Compound & System & Theory & Remark & Stable charge state at the VBM of amorphous In3GaZn2O8 [e] & Equilibrium charge state at E_F = E_C in a-In3GaZn2O8 [e] \\
\hline
O-vacancy defect near the interface of an amorphous HfO2 film on amorphous In3GaZn2O8 & distance to interface 1 = 1.7 Å, in a-In3GaZn2O8, nearest neighbors 1 × Ga, 2 × In, 1 × Zn & DFT-HSE06 & one site in one model; shallow levels aren't counted; a nearby site is lower; a lower state of another sort isn't counted; a lower structure may be missing & 2 & 0.00 \\
O-deficient site (V_O) with added H close to the a-Al2O3/a-In3GaZn2O8 interface & distance from interface 2 into the amorphous Al2O3: 0.4 Å & HISS & one site in one model; shallow levels aren't counted; the passivant doesn't stay bonded at the defect; a nearby site is lower; a lower state of another sort isn't counted; includes a wider rearrangement of the stack; its depth differs with its charge & 3 & 1 \\